Calculated properties

Q: What does PBEsol give for trigonal TaWN2(11-20) in P3m1 (7.6 Å thick)?
A: The mean nearest-neighbour distance is 1.993 Å, the slab thickness between the outermost nuclei is 6.649 Å and the minimum distance between any two atoms is 1.929 Å.

Task: estimate the PBE+D3(BJ) result for trigonal InAlCO in P3m1 (remark: doubtful: it includes the strain energy of another functional's geometry).
Answer: formation enthalpy -0.61 eV atom⁻¹

Task: estimate the PBE result for a neutral Se vacancy (V_{Se}) in trigonal PtSeTe in P3m1 (27 atoms/cell).
Answer: electronic DOS in a window of about ±0.4 eV centered on the Fermi energy 0.333 states/eV per atom

Q: What does r2SCAN+D4 give for a neutral In vacancy (V_{In}) (site 1 of 3) in trigonal InGaAs2 in P3m1 (48 atoms/cell) (remark: doubtful: the moment doesn't fit the electron count, so bands are partly filled on this k-mesh)?
A: The total magnetization of the cell is 1.13 μ_B and the largest atomic spin magnetic moment is 0.319 μ_B.